Computed values

DFT-r2SCAN predicts that a Zn atom (neighbours O at 1.95, 1.98, 2.03 and 2.13 Å; nearest metal Zn at 2.87 Å; 3.05 Å from the defect) at an O vacancy (charge +1; the missing O was bonded to 4 Zn; nearest metals Zn at 1.8 Å, Zn at 2.3 Å, Zn at 2.5 Å, Zn at 2.7 Å and Zn at 3.1 Å) in amorphous gallium-zinc oxide (1:5 Ga:Zn) (remark: not checked against measurements; a learned potential made the glass; it may ionize in a larger cell; the isotropic part lacks core polarization; this form is never the stable one in HSE06) has an isotropic ⁶⁷Zn hyperfine coupling of 28.0 MHz, a principal ⁶⁷Zn hyperfine value (smallest in size) of 25.9 MHz, a principal ⁶⁷Zn hyperfine value (middle in size) of 27.0 MHz and a principal ⁶⁷Zn hyperfine value (largest in size) of 31.1 MHz. DFT-r2SCAN gives a Zn atom (neighbours O at 1.94, 1.95, 1.97 and 1.99 Å; nearest metal Ga at 2.83 Å; 2.58 Å from the defect) at interstitial H (charge 0; as H on metal; nearest metals Zn at 1.8 Å, Zn at 1.8 Å, Zn at 2.0 Å, Zn at 2.6 Å and Ga at 2.8 Å) in amorphous gallium-zinc oxide (1:2 Ga:Zn) (remark: a learned potential made the glass; the structure isn't a minimum in HSE06; the isotropic part lacks core polarization; this form is never the stable one in HSE06) an isotropic ⁶⁷Zn hyperfine coupling of -7.6 MHz, a principal ⁶⁷Zn hyperfine value (smallest in size) of -7.2 MHz, a principal ⁶⁷Zn hyperfine value (middle in size) of -7.5 MHz and a principal ⁶⁷Zn hyperfine value (largest in size) of -8.1 MHz. DFT-r2SCAN predicts that a Zn atom (neighbours O at 1.93, 1.99, 2.02 and 2.04 Å; H at 1.67 Å; nearest metal In at 2.95 Å; 1.67 Å from the defect) at interstitial H (charge 0; as H on metal; nearest metals Zn at 1.7 Å, In at 1.9 Å, Ga at 2.8 Å, Zn at 2.8 Å and In at 2.9 Å) in amorphous InGaZnO4 (remark: a learned potential made the glass; the structure isn't a minimum in HSE06; the isotropic part lacks core polarization; this form is never the stable one in HSE06) has an isotropic ⁶⁷Zn hyperfine coupling of -35.5 MHz, a principal ⁶⁷Zn hyperfine value (smallest in size) of -16.5 MHz, a principal ⁶⁷Zn hyperfine value (middle in size) of -38.0 MHz and a principal ⁶⁷Zn hyperfine value (largest in size) of -52.1 MHz.